First-principles data

AlHI$_2$ adsorbed on η2-CuAl(001) terminated by Al and Cu (axes b < c < a) was studied in r2SCAN+rVV10//rev-vdW-DF2 (remark: the same calculation in rev-vdW-DF2 missed its lab check), where its adsorption energy (negative values indicate binding) equals -2.46 eV and its formation energy referenced to solid Al and gas-phase HI and H$_2$ equals -3.91 eV. an antiparallel bilayer of SnS2 sliding from AbC AcB to AbC BaC stacking (at +2% biaxial strain, sites lettered from the bottom, anions in capitals) was studied in rev-vdW-DF2 (remark: not checked against measurements; this method probably binds layers somewhat too strongly), where its binding energy per area between adjacent layers equals 16.96 meV/Å^2, its sliding energy barrier equals 22.35 meV per unit cell and its interlayer slip barrier per unit interface area equals 1.835 meV/Å^2. interstitial Mg in amorphous WO$_3$ (Fermi level at mid-gap) was studied in r2SCAN+rVV10 on r2SCAN geometries (remark: not checked against measurements; a learned potential made the glass), where its preferred charge state equals 2 e. Within harmonic transition-state theory on rev-vdW-DF2, *CH$_3$CH$_2$CHC → *CH$_3$CHCHC + *H on Ni$_2$Al$_3$(10$\bar{1}$1) (Al-terminated) (remark: this method missed its lab check on barriers) is found to have a log10 of the rate constant of the forward reaction in s⁻¹ at 200 °C of 3.6, a log10 of the rate constant of the forward reaction in s⁻¹ at 300 °C of 5.3, a log10 of the rate constant of the forward reaction in s⁻¹ at 400 °C of 6.4 and a log10(k$_{rev}$/s⁻¹) at 300 °C, per site at unit coverages of 3.7. A Ti–N defect pair ($\mathrm{Ti_{Si}}$–$\mathrm{N_{i}}$) in 4H-carborundum (4H polytype, charge +2, spin 1/2, on the quasi-cubic site of Si, about Cs symmetry, nucleus: C with 3 Si at 1.85 to 1.87 Å and 1 Ti at 1.96 Å, 2.71 Å from the atom with the most spin, mean of 2 alike) was studied in r2SCAN on HSE06 geometries (remark: in a test radical the isotropic part was over 25% off the all-electron value), where its ¹³C isotropic hyperfine parameter a$_{iso}$ equals 13.0 MHz and its b(¹³C) (where A∥ = a + 2b) equals 4.02 MHz. An O atom (bonded to 1 In and 3 Zn; 2.20 Å from the defect) at interstitial H (charge +1; as a hydroxyl; nearest metals In at 2.5 Å, Zn at 2.5 Å, Zn at 2.6 Å, Zn at 2.8 Å and Zn at 2.8 Å) in amorphous InZnO_x (In/Zn = 1/5) was studied in HSE06 on r2SCAN geometries (remark: such values missed their lab check; a learned potential made the glass; includes a lasting rearrangement of the glass), where its ¹⁷O C_Q equals -3.52 MHz. Within PBE0-D3(BJ)/SMD//B3LYP-D4, the W-O hydrolysis step in acidic wet etching of WO$_3$ (modeled by the WO$_2$(OH)-OWO$_2$OH cluster) with aqueous H$_3$O⁺ (2 further explicit waters, etchant at 1 mol/L, hydrolysis) (remark: this method missed its lab check; in ωB97M-V/SMD it lies below a neighboring minimum, so is no barrier from that side; includes the metal's uptake of water; the metal may hold too few waters; forms with a further bridge, which can be much lower, were left out) is found to have a ΔG(separated reactants → TS) at 25 °C for W–O rupture of 31.6 kJ mol⁻¹. the reaction Zr(CH3CH(CH2)CH3)F3* → Zr(CH3C(CH2)CH3)F3* + H* on Al-terminated D023-ZrAl3(110) was studied in optB88-vdW//rev-vdW-DF2 (remark: this method puts whole depositions too far uphill), where its surface reaction energy ΔE, each adsorbate in its own cell equals 0.07 eV. Ir on W's site in W2C [P-31m] (rich limits set by the pure elements or spontaneous vacancies, ignoring other compounds) was studied in PBEsol on r2SCAN geometries (remark: not checked against measurements), where its solution energy of Ir under W-rich conditions, relative to bulk Ir equals 1.22 eV and its solution energy of Ir under C-rich conditions, relative to bulk Ir equals 1.12 eV. Within LAK on r2SCAN geometries, an O atom (bonded to 3 Ga; 3.52 Å from the defect) at an O vacancy (charge +2; the missing O was bonded to 2 Ga; nearest metals Ga at 2.7 Å, Ga at 2.7 Å, Ga at 2.9 Å, Ga at 2.9 Å and Ga at 3.4 Å) in amorphous In-Ga oxide (In:Ga = 1:5) (remark: such values missed their lab check; a learned potential made the glass; includes a lasting rearrangement of the glass) is found to have a ¹⁷O C_Q of 4.63 MHz. Within r2SCAN+rVV10, one Ne atom on free-standing pristine monolayer InSe (at the transition state for passing through) is found to have a max. harmonic vib. freq. of the guest (frozen host) of 334 cm^-1, a 2nd largest harmonic wavenumber from the guest-only partial Hessian (sheet frozen) of 327 cm^-1 and an imaginary frequency along the reaction coordinate with the sheet fixed of 165 cm^-1. Within DFT (r2SCAN), an H atom (neighbours Ga at 1.53 Å (which has 3 O); nearest O at 2.26 and 2.64 Å) at an O vacancy with one H 3.0 Å away (charge -1; as H on metal; the missing O was bonded to 2 Ga and 1 Zn; the metals nearest to the vacant site are Zn at 1.8 Å, In at 2.0 Å, In at 2.5 Å, Ga at 3.3 Å and Ga at 3.5 Å) in amorphous In-Ga-Zn-O (In:Ga:Zn = 2:3:1) (remark: such values missed their lab check, which had only other elements; a learned potential made the glass; metals trap two of the electrons, and in HSE06 such forms are almost never as stable as charge +1; includes a lasting rearrangement of the glass) is found to have a quadrupolar coupling C_Q(²H) of 0.086 MHz and an EFG asymmetry parameter η of 0.05. HfB2 [P6/mmm] (AlB2-type structure, in tension along [0001], other stresses relaxed) was studied in DFT (PBEsol) (remark: the same calculation in r2SCAN missed its lab check), where its tensile σ$_{ideal}$ (first true-stress peak) equals 60.4 GPa. an interstitial Ag atom in amorphous hydrogenated silicon nitride, a-SiN:H, containing 20 at.% H (charge +1, Fermi level at mid-gap, mean over cells' lowest sites) was studied in DD-PBE0 on r2SCAN geometries (remark: not checked against measurements; the glass is a bond-switching model; the glass settled further in some cells; the guest binds to a flaw of the glass in some cells), where its solution energy relative to an isolated Ag atom equals -0.99 eV. a single Mg atom adsorbed on W(211) was studied in DFT (PBEsol) (remark: the same calculation in r2SCAN+rVV10 missed its lab check on barriers), where its ΔE$_{hop}$, easy direction equals 0.249 eV and its hopping diffusion barrier along the second easiest direction equals 1.123 eV. Pca2₁ Hf$_{0.75}$Zr$_{0.25}$O$_2$ with 12.5% Gd on cation sites, compensated by vacancies on 3.12% of O sites (stress-free, one quasi-random Hf21Zr7Gd4O62 cell) was studied in r2SCAN+rVV10 (remark: not checked against measurements), where its arithmetic mean of the Voigt and Reuss bulk moduli equals 209 GPa and its Hill-averaged shear modulus equals 92 GPa.